Simulation summary

Crystal, Symmetry, System, Theory, Remark, Result
amorphous ZrSiO4, -, "one Ne atom, at one cell's lowest site, centred 2.52 Å from the nearest atom of the undisturbed glass, closest contact Ne to O 2.59 Å", r²SCAN on r²SCAN+rVV10 geometries, not checked against measurements; a learned potential made the glass, incorporation energy relative to the isolated gas species (negative if bound) 0.10 eV
an intermediate of the gas-phase insertion Al(CH3)3 + SiHCl → Al(SiHClCH3)(CH3)2, -, "singlet, with both the old and the new bonds, off the path", r²SCAN-D4//ωB97X-D3(BJ), not checked against measurements, "H(298 K) − ΣH(free reactants, 298 K) -120.1 kJ mol⁻¹"
wurtzite AlN with Dy on 25% of the cation sites, -, "stress-free, one quasi-random Al36Dy12N48 cell, lowest unconstrained path found for polarization reversal in 48 formula units", HSE06 on r²SCAN+rVV10 geometries, 4f levels left out, theoretical band gap (at the transition state) 3.93 eV
amorphous InGaZnO4 with 6.9×10¹⁴ OH/cm², -, "reaction O-H* + O-Zr(NEtMe)3* → (O)2Zr(NEtMe)2* + HNEtMe (later ligand exchange; following O-H* + Zr(NEtMe)4 → O-Zr(NEtMe)3* + HNEtMe; the grafted Zr is bonded to one O and one OH of the surface), in-plane supercell area 1.16 nm²", HSE06-D3(BJ)//r²SCAN+rVV10, r2SCAN+rVV10 missed its lab check on barriers; a higher saddle may lie on the way; may be largely strain; one patch of a glass that a learned potential made; other bonds change too; the forward barrier counts from a state in which a bond has already changed; the saddle covers only a later part of the step; the saddle covers only part of the step; the saddle may be that of another motion, backward barrier from the adsorbed products 0.99 eV
hexagonal La2O3, P-3m1, "Si on La's site next to a vacancy of O, charge +3, at a 4-fold site of O, 6-fold site of O and a 4-fold site of O, C1 symmetry, local vibrational mode: the 3rd highest of 4, mainly a stretch of O-Si", DFT-r2SCAN, "its lab check passed, but had no case like this", isotopic shift Δν in the harmonic approximation (³⁰Si relative to ²⁸Si at the Si atom of the defect) -2.8 1/cm; harmonic isotopic shift on replacing ¹⁶O with ¹⁸O at a site 1.68 Å from the defect's Si -30.6 1/cm
fluorinated (-111) surface of monoclinic HfO2 with 18.3 F atoms per nm², -, "surface Hf atom (bonded to 4 F and 4 O; 2.3 Å below the adsorbate-free surface's top heavy atom) beside intact adsorbed HF, surface coverage 0.76 nm⁻²", HSE06 ΔSCF on r²SCAN+rVV10 geometries, "its lab check passed, but had no case like this; the surface is metastable, as it has a lower form; its calibration, in a metal, may not carry over; a bond of the surface opens; less sure for a transition metal in a compound", "Hf 4f7/2 binding energy (referenced to the vacuum level of the adsorbate-free surface, calibrated to one measured line) 25.17 eV"
"CuI(ads) on θ-CuAl2(001) (Al-term., 19.2 H/nm² preadsorbed)", -, slab cell with a surface area of 1.46 nm², rev-vdW-DF2, this method missed its lab check on clean surfaces, E_ads (negative if bound) -3.35 eV; shift in adsorption energy vs. the clean surface (positive if weaker) -0.16 eV
Al-terminated NiAl(100) slab with adsorbed acac, -, "1.0 nm² cell, acac: acetylacetonate", RPBE//rev-vdW-DF2, not checked against measurements, "mean formation energy per adsorbate at 1.0 per nm², referenced to CH4(g), H2O(g) and H2(g) 3.96 eV; mean formation energy per adsorbate at 2.0 per nm², referenced to CH4(g), H2O(g) and H2(g) 4.20 eV; mean formation energy per adsorbate at 3.0 per nm², referenced to CH4(g), H2O(g) and H2(g) 4.42 eV; mean formation energy per adsorbate at 4.0 per nm², referenced to CH4(g), H2O(g) and H2(g) 5.59 eV"
RhF6(ads) on CH3-precovered Rh(111) with a CH3 areal density of 6.0 × 10^14 cm⁻², -, slab cell with a surface area of 1.01 nm², rev-vdW-DF2, the search may have missed a lower arrangement of the layer, q_ads (Bader) -1.57 e; adsorption-induced work function change 2.42 eV; top harmonic vibrational frequency of the adsorbed species 601 1/cm
an intermediate of the gas-phase ligand exchange Al(C2H5)2(CH3) + Al(CH3)3 → Al(C2H5)(CH3)2 + Al(C2H5)(CH3)2, -, "singlet, with both the old and the new bonds", PW6B95-D3(BJ)//ωB97X-D3(BJ), not checked against measurements, "H(298 K) − ΣH(free reactants, 298 K) -95.2 kJ mol⁻¹"
the aqueous cleavage of the Si-C bond of Si(OSiH3)(OH)2-CH3 (a cluster model of a low-k organosilicate) by F⁻ with NH4⁺, -, "3 further explicit waters, etchant at 1 mol/L, its parts already together, associative path", ωB97M-V/SMD//B3LYP-D4, this method missed its lab check; the change with temperature is unreliable, largest free energy barrier at 80 °C measured from the reactants or any preceding minimum 175.2 kJ mol⁻¹; log10 of the Eyring rate constant per bond (s⁻¹) at 80 °C and 1 M preassociated etchant -13.0
"WSSe bilayer sliding from AbA BcB to AbA CaC stacking, lower layer S-W-Se and upper layer Se-W-S from the bottom", -, "biaxial strain of -2%, stacking sequence read from the bottom up, capital letters denote anions", optB86b-vdW, not checked against measurements; sensitive to the choice of valence shells, interlayer binding energy 24.97 meV/Å²; interlayer sliding barrier 12.65 meV per unit cell; sliding barrier per area ΔE/A 1.457 meV/Å²; theoretical shear strength for interlayer slip 402 MPa